## RhSi (space group Pnma, no. 62), additional atom of magnesium, having taken the site of one Si, which it pushed off
DFT-r2SCAN results
Bader charge of Mg: 1.59 e
magnetic moment of Mg: 0 μB
relaxation volume: 18.4 Å³
shortest Mg-Si distance: 2.40 Å
shortest Mg-Rh distance: 2.42 Å

## added Mg atom in a-W4N, relaxed from the largest voids, mean over sites
DFT-r2SCAN results
remark: a learned potential made the glass
Bader charge of Mg (at the easiest hop's saddle): 1.59 e
Bader volume of Mg (at the easiest hop's saddle): 5.0 Å³
magnetic moment of Mg (at the easiest hop's saddle): 0 μB
distance from Mg to its nearest atom (at the easiest hop's saddle): 2.01 Å

## Re (space group P63/mmc), Mg on Re's site at the I2 stacking fault on (0001)
DFT-r2SCAN results
Bader charge of Mg (on the site nearest the fault plane): 1.60 e
distance from Mg to its nearest atom (on the site nearest the fault plane): 2.793 Å
Bader charge of Mg (far from the fault): 1.59 e
distance from Mg to its nearest atom (far from the fault): 2.774 Å
relaxation volume (far from the fault): 1.5 Å³